Computed values

At the r²SCAN+rVV10 level, the reaction [C4H12NSi]* + Ru(dmbd)(CO)3 → [C4H12NSi]Ru(dmbd)(CO)2* + CO (Ru(dmbd)(CO)3 = tricarbonyl(2,3-dimethylbutadiene)ruthenium) at a full inhibitor layer of bis(dimethylamino)dimethylsilane (bound by SiMe2(NMe2)2 + H* → SiC4H12N* + C2H7N; 2.1 per nm²), less one molecule per cell, on amorphous SiO2 with 4.1 OH per nm² (1.45 nm² cell) (remark: an unconfirmed saddle; one patch of a glass that a learned potential made; the reference layer relaxed to a lower form; the slab has a lower form) shows a QTAIM charge of the reacting N atom at the transition state of -1.46 e, a QTAIM charge of the reacting Ru atom at the transition state of 0.86 e and a QTAIM charge of the reacting C atom at the transition state of 1.08 e. At the r²SCAN+rVV10 level, the reaction N-H* + WCl5 → N-WCl4* + HCl at a full inhibitor layer of acetic acid (bound by AcOH + NH2* → C2H3O2* + NH3; 4.3 per nm²) on a-Si$_{3}$N$_{4}$ with 4.3 NH$_{2}$/nm² and 4.3 NH/nm² (1.16 nm² cell) (remark: one patch of a glass that a learned potential made; the slab has a lower form) shows a QTAIM charge of the reacting N atom at the transition state of -1.92 e, a QTAIM charge of the reacting H atom at the transition state of 0.43 e, a QTAIM charge of the reacting W atom at the transition state of 2.32 e and a QTAIM charge of the reacting Cl atom at the transition state of -0.44 e. According to r²SCAN+rVV10, the reaction Mo(MeCp)(CO)2(NO) → O* + C8H7MoNO2* (Mo(MeCp)(CO)2(NO) = dicarbonyl(methylcyclopentadienyl)(nitrosyl)molybdenum) at a full inhibitor layer of (dimethylamino)trimethylsilane (bound by SiMe3(NMe2) → SiC5H14N* + ½ H2; 2.0 per nm²) on bare Mo(110) slab (1.54 nm² cell) (remark: the inhibitors move aside, over an unknown barrier) has a QTAIM charge of the reacting N atom at the transition state of -1.07 e and a QTAIM charge of the reacting O atom at the transition state of -0.76 e. According to r²SCAN+rVV10, the reaction Al(CH3)3(g) → Al(CH3)2* + CH3* (dissociative adsorption; Al(CH3)2 goes to the N rest atom and CH3 to the Ga adatom) at an adatom and the nearest rest atom (bare Ga and bare N) on clean GaN(000-1)-2×2 with Ga adatoms (1.05 nm² cell) has a q$_{B}$(reacting N, TS) of -1.85 e, a q$_{B}$(reacting Ga, TS) of 1.50 e, a q$_{B}$(reacting Al, TS) of 2.42 e and a q$_{B}$(reacting C, TS) of -0.73 e. At the r²SCAN+rVV10 level, the reaction C2H3O2* + NH3 → AcOH + NH2* at a full inhibitor layer of acetic acid (bound by AcOH → C2H3O2* + ½ H2; 7.4 per nm²) on bare W(110) slab (1.48 nm² cell) shows a QTAIM charge of the reacting N atom at the transition state of -1.25 e and a QTAIM charge of the reacting H atom at the transition state of 0.64 e.